DFT results

Compound & Symmetry & Functional & Result & expt. \\
\hline
triclinic Ti$_{15}$Sn$_4$WO$_{40}$ (titanium tin tungsten oxide) & P1, No. 1 & r2SCAN, without spin-orbit coupling, averaged at 300 K, over all directions & ⟨m$_h$*⟩ 26.16 m_0 & - \\
orthorhombic PbGaF$_7$ (lead gallium fluoride) & Imma, No. 74 & r2SCAN+rVV10, averaged at 300 K & ⟨m$_h$*⟩ 19.12 m_0 & - \\
orthorhombic InGa$_2$AlO$_6$ (indium gallium aluminum oxide) & Pna2$_1$, No. 33 & r2SCAN+rVV10, averaged at 300 K & ⟨m$_h$*⟩ 13.61 m_0 & - \\
cubic As$_2$S$_3$ & I2$_1$3, No. 199 & r2SCAN+rVV10, without spin-orbit coupling, averaged at 300 K, over all directions & ⟨m$_h$*⟩ 3.25 m_0 & - \\
orthorhombic AsGaO$_4$ & Pnma, No. 62 & r2SCAN+rVV10, averaged at 300 K & ⟨m$_h$*⟩ 2.95 m_0 & - \\
monoclinic As$_2$O$_{10}$Ti$_2$Zn & P2$_1$/c, No. 14 & r2SCAN+rVV10, averaged at 300 K & ⟨m$_h$*⟩ 3.88 m_0 & - \\
tetragonal AsHoO$_4$ & I4$_1$/a, No. 88 & r2SCAN+rVV10, averaged at 300 K & ⟨m$_h$*⟩ 3.33 m_0 & - \\
monoclinic As$_2$GeO$_7$ & C2, No. 5 & r2SCAN+rVV10, averaged at 300 K & ⟨m$_h$*⟩ 2.53 m_0 & - \\
orthorhombic Ge$_3$O$_8$Si & Cmmm, No. 65 & r2SCAN, averaged at 300 K, over all directions & ⟨m$_h$*⟩ 1.39 m_0 & - \\
cubic InVF$_3$ (indium vanadium fluoride) & Pm-3m, No. 221 & r2SCAN+rVV10, without spin-orbit coupling, averaged at 300 K, over all directions & ⟨m$_h$*⟩ 31.68 m_0 & - \\
cubic Li$_2$CdCl$_4$ (lithium cadmium chloride) & Fd-3m, No. 227 & r2SCAN+rVV10, averaged at 300 K & ⟨m$_h$*⟩ 2.02 m_0 & - \\
hexagonal ZnBe$_2$S$_3$ (zinc beryllium sulfide) & P6$_1$, No. 169 & r2SCAN, averaged at 300 K, over all directions & ⟨m$_h$*⟩ 1.20 m_0 & - \\
hexagonal Zn$_3$Be$_{10}$S$_{13}$ (zinc beryllium sulfide) & P6$_3$, No. 173 & r2SCAN, averaged at 300 K, over all directions & ⟨m$_h$*⟩ 1.08 m_0 & - \\
orthorhombic BeN$_2$Si & Pmc2$_1$, No. 26 & r2SCAN, averaged at 300 K, over all directions & ⟨m$_h$*⟩ 1.71 m_0 & - \\
Sr3ONF & Pnma & a calculation of effective masses (r2SCAN on HSE06's structure, without spin-orbit coupling) & ⟨m$_h$*⟩ 7.82 m_0; hole effective mass in the lightest direction 2.85 m_0; density of states effective mass of holes m$_{dh}$ 15.30 m_0; separation ΔE between the top valence band and the next lower band at the hole band edge 0.00 eV; smallest energy separation to the next band among states near the valence band maximum 0.00 eV; splitting between the spin-up and spin-down valence band maxima 0.00 eV & - \\
monoclinic O$_3$Rb$_2$Te & P2$_1$/c, No. 14 & r2SCAN+rVV10, without spin-orbit coupling, averaged at 300 K, over all directions & ⟨m$_h$*⟩ 4.01 m_0 & - \\
tetragonal Al$_2$Ge$_2$O$_{10}$Te & P4$_2$/mnm, No. 136 & r2SCAN+rVV10, averaged at 300 K & ⟨m$_h$*⟩ 1.53 m_0 & - \\
mullite-type Bi$_2$Ga$_4$O$_9$ & - & r2SCAN+rVV10, averaged at 300 K & ⟨m$_h$*⟩ 3.83 m_0 & - \\
GaVI2Br & Cmcm & r2SCAN+rVV10, without spin-orbit coupling, averaged at 300 K, over all directions & ⟨m$_h$*⟩ 1.67 m_0 & - \\
orthorhombic CSi & Pnma, No. 62 & r2SCAN, averaged at 300 K, over all directions & ⟨m$_h$*⟩ 1.34 m_0 & CSi (α, hexagonal, P63mc): hole mass 1 m_e \\
tetragonal Li$_2$MgC$_3$ (lithium magnesium carbide) & P-4n2, No. 118 & r2SCAN, averaged at 300 K, over all directions & ⟨m$_h$*⟩ 0.73 m_0 & - \\
trigonal O$_6$Sc$_2$Te & P321, No. 150 & r2SCAN+rVV10, averaged at 300 K & ⟨m$_h$*⟩ 10.40 m_0 & - \\
orthorhombic SrB$_5$C$_2$N$_2$H$_3$ & Cmc2$_1$, No. 36 & a calculation of effective masses (r2SCAN on HSE06's structure, without spin-orbit coupling) & ⟨m$_h$*⟩ 0.78 m_0; hole effective mass in the lightest direction 0.43 m_0; density of states effective mass of holes m$_{dh}$ 3.03 m_0; separation ΔE between the top valence band and the next lower band at the hole band edge 0.53 eV; smallest energy separation to the next band among states near the valence band maximum 0.40 eV; splitting between the spin-up and spin-down valence band maxima 0.00 eV & - \\
hexagonal Y$_2$AgAlO$_5$ (yttrium silver aluminum oxide) & P-6m2, No. 187 & r2SCAN, averaged at 300 K, over all directions & ⟨m$_h$*⟩ 3.48 m_0 & - \\
triclinic Ag$_2$O$_{48}$Sr$_{16}$Ti$_{11}$Zr$_3$ & P1, No. 1 & r2SCAN, without spin-orbit coupling, averaged at 300 K, over all directions & ⟨m$_h$*⟩ 0.86 m_0 & - \\
orthorhombic GeNa$_2$Se$_3$ & Cmc2$_1$, No. 36 & r2SCAN+rVV10, without spin-orbit coupling, averaged at 300 K, over all directions & ⟨m$_h$*⟩ 1.16 m_0 & - \\
orthorhombic Al$_3$As$_4$GaGe$_4$O$_{24}$ & Pmm2, No. 25 & r2SCAN+rVV10, averaged at 300 K & ⟨m$_h$*⟩ 1.41 m_0 & - \\
monoclinic AgCsKNbS$_4$ & C2/c, No. 15 & r2SCAN+rVV10, without spin-orbit coupling, averaged at 300 K, over all directions & ⟨m$_h$*⟩ 1.97 m_0 & - \\
orthorhombic La$_3$PaO$_7$ (lanthanum protactinium oxide) & Cmcm, No. 63 & r2SCAN+rVV10, without spin-orbit coupling, averaged at 300 K, over all directions & ⟨m$_h$*⟩ 3.72 m_0 & - \\
CsPrTe2 & R-3m & r2SCAN+rVV10, without spin-orbit coupling, averaged at 300 K, over all directions & ⟨m$_h$*⟩ 0.57 m_0 & - \\
ScSbO4 & I41md & r2SCAN+rVV10, averaged at 300 K & ⟨m$_h$*⟩ 1.88 m_0 & - \\
monoclinic Bi$_2$C$_2$O$_{13}$Rb$_4$Si$_2$ & C2, No. 5 & r2SCAN+rVV10, without spin-orbit coupling, averaged at 300 K, over all directions & ⟨m$_h$*⟩ 3.50 m_0 & - \\